DFT results

LDA predicts that ilmenite iron titanium trioxide (No. 148) has a theoretical VBM–CBM gap of 0.00 eV.